MACE-MPA-0 (machine-learned potential) gives hexagonal Zr3NiLiCuAl3 in P-62c (P = 6 GPa) a volume of 15.7 Å³ per atom.

r²SCAN predicts that trigonal ordered Zr1.5Ti0.5CPb in P3m1 has a volume of 17.9 Å³ per atom.

GGA-PBEsol gives tetragonal NbCo6Mo in P4/mmm a volume of 11.5 Å³ per atom.

MACE-MPA-0 (machine-learned potential) gives monoclinic ordered MgSe0.5Te0.5 in Cm (atomic ordering with Cm symmetry) a volume of 30.6 Å³ per atom.